* A-site-ordered perovskite Cu3Mn4O12Sm: r2SCAN meta-GGA Curie temperature (Tc) without the contribution of 4f moments 300 K, molecular-field ordering temperature without the contribution of the 4f moments 341 K, Curie–Weiss temperature excluding 4f moments 341 K, total magnon bandwidth W_mag 88 meV, spin-wave stiffness 335 meV Å², magnetic exchange stiffness (Aex) 7.0 pJ/m
* CaCu5-type Co5La [P6/mmm, hexagonal]: r2SCAN meta-GGA (ρλ)_max (worst transport axis) 13.0 ×10⁻¹⁶ Ω m², degree of spin polarization of the current 34 %
* cubic PbS(100) on top of cubic AlAs(110): r2SCAN+rVV10 with HSE06 band edges (remark: this method missed its lab check) VBM of PbS relative to AlAs -0.06 eV, CBM of PbS relative to AlAs -1.74 eV
* tetragonal BaWO4(001) covered by cubic Cu3TaS4(100): r2SCAN+rVV10 separation work 0.48 J m-2